Calculated properties

At the r²SCAN+rVV10 level, Li2CuO2 [C2/m, no. 12] shows a max. atomic spin moment ms of 0.638 Bohr magnetons. In experiments on Li2CuO2 (Immm), the ordered moment is 0.92 μB (for Cu, very low temperature). At the hybrid DFT (HSE06) level, Mg_Ni in Y2CoNiO6 [R-3, no. 148] (1-in-4 replacement) shows a substitution energy of -2.51 eV. At the optPBE-vdW level, Te_P (site 2 of 3) in La2Pd3AuP4 [C222, no. 21] (1-in-12 replacement) shows a N(E) within ~0.4 eV of EF of 0.391 states/eV per atom. According to hybrid DFT (HSE06), Al_Pt in Sc4RhPt2Pd [R-3m, no. 166] (1-in-8 replacement) has a substitution energy of 1.81 eV. According to PBEsol+DMFT, MgLa2NbO6 [R-3] has a largest screened d-shell local moment in the paramagnetic phase of 0.774 Bohr magnetons and a max. instantaneous d moment of 1.468 Bohr magnetons. According to hybrid DFT (HSE06), NaCu3ZrSe2S2 [Cmm2, no. 35] has a conduction-band effective mass of 0.37 m_e. At the PBEsol0 level, neutral Vac_O (next to 3 Al) in CdAl2SnO6 [P-3m1, no. 164] (30-atom simulation cell) shows a theoretical max. energy gap near EF of 1.230 eV and a theoretical ε(lowest unoccupied) − ε(highest occupied) of 1.230 eV. At the optB88-vdW level, the (110) face of Mg3Ir2Ag [P4/mmm, no. 123] (9.0 Å thick) shows a theoretical VBM–CBM gap of 0.00 eV. According to DFT (r2SCAN), a (010) film of MgCdHgS3 (about 8 Å thick ({100} on the underlying tetragonal axes), with Se for the outermost S) has a theoretical minimum direct band gap of 1.527 eV. According to r²SCAN+rVV10, Sn substituting for Bi in MnBiNbO5 [P1] (1 in 4) has a net μ_spin per cell of 1 Bohr magnetons and a max. atomic spin moment ms of 4.274 Bohr magnetons. At the r²SCAN+SOC level, the (110) face of MoPt2Cu [P4/mmm, no. 123] (3.9 Å thick) (remark: doubtful: it includes the strain energy of another functional's geometry) shows a surface energy σ of 2.35 J/m^2. At the BEEF-vdW level, the (010) face of Sc6NiGa5 [Cmmm, no. 65] (6.9 Å thick) (remark: doubtful: the result may have an error that comes from the set-up or the analysis) shows a work function φ of 4.31 eV.